DFT results

orthorhombic Ti3Sn / PBEsol / cell volume per atom 17.3 Å³/atom
rhombohedral Al6Sn5 (No. 167) / LDA (remark: doubtful: it includes the strain energy of another functional's geometry) / enthalpy of formation 0.12 eV per atom
tetragonal AuCoPd2As2 (No. 115) / TM / net magnetization 0.24 μB/atom
Sc4Ga3N7 (R3m), on the lattice of Sc4In3N7 / r2SCAN / average nearest-neighbor distance ⟨dNN⟩ 2.274 angstrom / ⟨d⟩ from the Ga site to its 6 NNs 2.253 angstrom
trigonal LaScPd2Ga2 (No. 164) / PBEsol (remark: without LO-TO splitting) / top zone-centre optical mode 229 cm-1
tetragonal Li2CuNi5 (No. 139) / PBEsol / bulk modulus B0 143 GPa
monoclinic CaFeOTe (No. 11), on the lattice of CaFeOSe / r2SCAN / net magnetization 0.00 μB/atom
tetragonal LaRh2In2B (No. 123), on the lattice of LaCo2In2B / HSE06 / N(E) within ~0.2 eV of EF 0.492 states/eV per atom
monoclinic InGa3SbAs3 (No. 6) / PBEsol (remark: without LO-TO splitting) / top zone-centre optical mode 247 cm-1
trigonal ScCu2GaO4 (No. 164), at 8 GPa / HSE06 / calculated VBM–CBM gap 2.76 eV
monoclinic Y2H2SOSe2 (No. 6) / mTASK (remark: doubtful) / directionally averaged hole effective mass (harmonic mean) 0.718 m_e
rhombohedral Hg2Zn3SSe4 (No. 160), +3.6% biaxial strain in the (11-20) plane / B3PW91 / calculated minimum direct energy gap 0.776 eV